crystal & symmetry & functional & remark & energy of formation [eV/atom] \\
\hline
Sr$_{2}$CaIr intermetallic & #62 & optB88-vdW & doubtful: it includes the strain energy of another functional's geometry & -0.26 \\
Hf$_{6}$Nb$_{6}$SnSi$_{3}$ (hafnium niobium tin silicide) & #148 & MACE-MPA-0 (machine-learned potential) & - & -0.33 \\
ZrSn$_{2}$S$_{6}$ (zirconium tin sulfide) & #162 & PET-OMAD-S+D3(BJ) (machine-learned potential) & - & -0.89 \\
Ag2Ga2TeSe3 & Fmm2 & r²SCAN & - & -0.45 \\
AgCuIn$_{2}$Te$_{4}$ (silver copper indium telluride) & #121 & r²SCAN & - & -0.37 \\
TiS$_{5}$ (titanium sulfide) & #63 & r2SCAN+D3(BJ) & - & -0.76 \\
LaScO3 & P21/m & GGA-PBEsol & - & -3.52 \\
Sc3Ru2Ir & P-3m1 & HSE & doubtful: it includes the strain energy of another functional's geometry & -0.92 \\
SrCaAg$_{2}$ intermetallic & #123 & HSE & doubtful: it includes the strain energy of another functional's geometry & -0.23 \\
Hf$_{2}$TiTe$_{6}$ (hafnium titanium telluride) & #148 & DFT-LDA & doubtful: it includes the strain energy of another functional's geometry & -0.75 \\
NiSe$_{4}$S$_{2}$F$_{2}$ & #8 & DFT-LDA & - & -0.53 \\
La$_{4}$CoBi$_{2}$ intermetallic & #65 & AM05 & - & -0.62 \\